First-principles data

1. RbNa2Ge2Br7 (space group Imm2): r2SCAN+rVV10 shifted to the HSE06 gap 589 nm absorption coefficient due to k-conserving transitions 5.2 per μm
2. Sr2SnSe3 (strontium tin selenide) (space group Immm, no. 71): r2SCAN+rVV10 shifted to the HSE06 gap 589 nm absorption coefficient due to k-conserving transitions 32 per μm
3. CaNi2O3(O2) (space group Pmmn, no. 59): r2SCAN+U shifted to the HSE06 gap 589 nm absorption coefficient due to k-conserving transitions 15 per μm
4. Cs2PtI2Cl4 (space group I4/mmm, no. 139): r2SCAN+rVV10 shifted to the HSE06 gap 589 nm absorption coefficient due to k-conserving transitions 25 per μm
5. In2TaBr8 (indium tantalum bromide) (space group P-1, no. 2): r2SCAN+rVV10 shifted to the HSE06 gap 589 nm absorption coefficient due to k-conserving transitions 12 per μm
6. BaZrS3 (space group C2/m): r2SCAN+rVV10 shifted to the HSE06 gap 589 nm absorption coefficient due to k-conserving transitions 19 per μm
7. UI2Br4 (space group P-1): r2SCAN+rVV10 shifted to the HSE06 gap 589 nm absorption coefficient due to k-conserving transitions 6.2 per μm
8. C12H6O4S4 (space group P21/c): r2SCAN+rVV10 shifted to the HSE06 gap 589 nm absorption coefficient due to k-conserving transitions 14 per μm
9. PbS (lead sulfide) (space group P63/mmc, no. 194): r2SCAN shifted to the HSE06 gap + SOC 589 nm absorption coefficient due to k-conserving transitions 14 per μm
10. Ag4GeO5 (space group I4): r2SCAN shifted to the HSE06 gap 589 nm absorption coefficient due to k-conserving transitions 39 per μm
11. YHfIrO6 (yttrium hafnium iridium oxide) (space group P-31c, no. 163): r2SCAN shifted to the HSE06 gap 589 nm absorption coefficient due to k-conserving transitions 22 per μm
12. KAg2GeF8 (space group P-1, no. 2): r2SCAN shifted to the HSE06 gap 589 nm absorption coefficient due to k-conserving transitions 4.6 per μm